Simulation summary

CuAu-type GaInAs₂ by DFT-PBEsol -> bulk elastic modulus 61 GPa
8H-zinc monosulfide, [0001] axis strained by +1.5%, remaining dimensions unchanged by HSE06@PBE -> calculated minimum vertical band gap 3.068 eV [lab value: unstrained ZnS (8H, P63mc): band gap 3.83 eV]
tantalum tetratelluride (No. 124) by MACE-MPA-0 (machine-learned potential) -> shear modulus (VRH average) 24.36 GPa, Hill Young's modulus EH 60.39 GPa, elastic stiffness coefficient c11 84.33 GPa, elastic stiffness coefficient c12 29.85 GPa, elastic stiffness coefficient c13 14.31 GPa, elastic stiffness coefficient c33 67.77 GPa
Zr₂HfO₆ (No. 5), [100] axis strained by +2.4%, remaining dimensions unchanged by DFT-PBE (remark: doubtful) -> directional harmonic mean hole mass ⟨1/mh*⟩⁻¹ 2.204 mₑ
TiHfPb₂O₆ (No. 99) by DFT-PBEsol -> directional harmonic mean hole mass ⟨1/mh*⟩⁻¹ 0.532 mₑ
VCuRbN₂ (No. 115) by DFT-PBE -> magnetic moment 0.19 μB/atom
NbWMo2S8 (Pmm2), +2.4% uniaxial strain along [100] by WC -> DOS near EF (about ±0.4 eV) 0.289 states/eV per atom
Ru2Cu (Fm-3m) by PET-OMat-S (machine-learned potential) -> formation enthalpy 1.01 eV atom⁻¹
yttrium trichloride (No. 176) by vdW-DF-C09 (remark: doubtful) -> directional harmonic mean hole mass ⟨1/mh*⟩⁻¹ 1.224 mₑ
Ni₂CoGe₆ (No. 139), biaxially strained by +0.5% in the (001) plane by DFT-PBEsol -> volume 15.6 Å3/atom
MgHgI4 (P-4m2), -0.75% biaxial strain in the (001) plane by GW (G0W0 from LDA) -> calculated VBM–CBM gap 2.93 eV
MoW₃Ge₃Si₅ (No. 99) by WC -> DOS near EF (about ±0.4 eV) 0.167 states/eV per atom
ZnMn (No. 221), at the lattice parameters of AgZn by DFT-r2SCAN -> magnetic moment 2.00 μB/atom
GeBi₂Sb₂I₂ (No. 166), biaxially strained by -2.4% in the (0001) plane by rev-vdW-DF2 -> strain perpendicular to the (0001) plane 1.957 %
GeSiO₄ (No. 8), biaxially strained by -3% in the (100) plane by DFT-PBE -> distance from silicon to the furthest atom in its first coordination sphere 1.652 Å
ScTiLa₂O₆ (No. 123) by DFT-r2SCAN (remark: doubtful: it includes the strain energy of another functional's geometry) -> formation enthalpy -3.59 eV atom⁻¹
zinc blende aluminum monophosphide (No. 216), biaxially strained by -1.2% in the (110) plane by PBEsol0 -> calculated VBM–CBM gap 2.75 eV [lab value: unstrained AlP (zincblende, F-43m): band gap 2.45 eV (298 K, indirect)]
FeCdMg₂O₄ (No. 123), pressure: 10 GPa by DFT-PBE -> magnetic moment 0.37 μB/atom
TiZrCaPbO₆ (No. 216) by MACE-MPA-0 (machine-learned potential) -> volume 13.4 Å3/atom
boron subphosphide (No. 166), pressure: 1.5 GPa by WC -> calculated minimum vertical band gap 2.387 eV
Pd₂CoFe₂ (No. 107) by DFT-r2SCAN -> calculated VBM–CBM gap 0.00 eV
face-centered cubic platinum by DFT-PBE -> DOS near EF (about ±0.2 eV) 1.905 states/eV per atom, avg. Fermi velocity vF 4.054 10⁵ m/s, shear modulus (VRH average) 63.67 GPa, Hill Young's modulus EH 176.3 GPa, elastic stiffness coefficient c11 311.5 GPa, elastic stiffness coefficient c12 225.7 GPa [lab value: shear modulus 62 GPa, Young's modulus 168 GPa (fcc), C11 347 GPa (fcc), C12 250.7 GPa (cubic, single crystal)]
Cs2PtC2 (P-3m1), +1.5% uniaxial strain along [0001] by SCAN -> electron band mass 0.35 mₑ
CdZnSe2 (P3m1) by PBE+D3(BJ) -> elastic stiffness coefficient c33 102.7 GPa, elastic stiffness coefficient c44 15.08 GPa, ν_VRH 0.366, polycrystalline P-wave velocity 3.875 km s⁻¹, vt (polycrystal) 1.781 km s⁻¹, θD from elastic constants 201.7 K